Formula	Space group	Theory	Equilibrium volume predicted by a machine-learned interatomic potential [Å3/atom]	Formation energy from a machine learning potential at its own optimized geometries [eV/atom]	Energy relative to competing phases from a machine-learning potential at its own optimized geometries [meV/atom]
Ca2PdGe2O7	C2/c	the learned potential PET-MAD, at its own relaxed structure and not DFT's	12.91	-2.168	54